amorphous InGaZnO4 (cooled at 270 K/ps), In atom (bonded to 6 O at 2.12 to 2.32 Å), defect-free, quenched sample 7 by r2SCAN (remark: such values missed their lab check, which had only other elements; a learned potential made the glass) -> ¹¹⁵In quadrupolar coupling constant C_Q 213 MHz, quadrupole asymmetry parameter η 0.67